Computed values

formula & space group & case & theory & isomer shift against Ir metal (Ir) [mm/s] \\
\hline
Ir$_{2}$Am$_{2}$SrBa$_{3}$O$_{12}$ & #81 & recoil-free γ-ray resonance absorption by iridium-193 & DFT (r2SCAN) & -0.76 \\
Ni5Ir4Ga4 & I4/m & 193Ir Mössbauer spectrum & DFT (r2SCAN) & -0.22 \\
Ga$_{4}$Ir$_{2}$RuMg & #166 & recoil-free γ-ray resonance absorption by iridium-193 & DFT (r2SCAN) & -0.29 \\
Ir$_{2}$PaCa$_{2}$ & #15 & recoil-free γ-ray resonance absorption by iridium-193 & DFT (r2SCAN) & 2.68 \\
Ir$_{2}$CdF$_{12}$ & #15 & recoil-free γ-ray resonance absorption by iridium-193 & DFT (r2SCAN) & -0.41 \\
IrRh & #141 & recoil-free γ-ray resonance absorption by iridium-193 & DFT (r2SCAN) & 0.45 \\
Al$_{2}$IrSr$_{2}$ & #166 & recoil-free γ-ray resonance absorption by iridium-193 & DFT (r2SCAN) & 0.81 \\
Cu$_{2}$IrCa$_{2}$ & #15 & recoil-free γ-ray resonance absorption by iridium-193 & DFT (r2SCAN) & 1.17 \\
pyrite-type Ir$_{3}$Te$_{8}$ & #148 & recoil-free γ-ray resonance absorption by iridium-193 & r²SCAN+rVV10 & -0.87 \\
IrNiCo$_{14}$ & #123 & recoil-free γ-ray resonance absorption by iridium-193 & DFT (r2SCAN) & 1.10 \\
IrRh$_{5}$Mg$_{6}$ & #71 & recoil-free γ-ray resonance absorption by iridium-193 & DFT (r2SCAN) & -0.17 \\
IrNiNb & #194 & recoil-free γ-ray resonance absorption by iridium-193 & DFT (r2SCAN) & 1.03 \\